Calculated properties

crystal & space group & functional & result \\
\hline
Cs4Rb2MgV2PoO8 & I-4 & r²SCAN & theoretical min. direct gap 2.21 eV \\
rhombohedral Na₄Ga₃Ge₃O₁₂(OH) & No. 161 & HSE06 & theoretical min. direct gap 4.89 eV; theoretical electronic band gap E_g with SOC included 4.88 eV \\
orthorhombic Li₂Te·2H₂O & No. 65 & HSE06 & theoretical min. direct gap 3.57 eV \\
Sr2Pa2O7 & Fd-3m & HSE06 & theoretical min. direct gap 2.98 eV \\